| formula | system | method | remark | BE(Xe 3d5/2) relative to E$_{vac}$ of the surface prior to adsorption (single-line experimental calibration) [eV] |
|---|---|---|---|---|
| Si(111) with a full monolayer of CH$_3$ in on-top sites | Xe atom (no bond to the surface) of reacted XeF2 (split into Xe (with no bond to the surface), CH3F (with CH3 from the slab, with no bond to the surface) and F (on Si)), coverage 0.87 × 10¹⁴ cm⁻² | PBEsol ΔSCF on r²SCAN+rVV10 geometries | its lab check passed, but had no case like this; other products may be lower | 675.28 |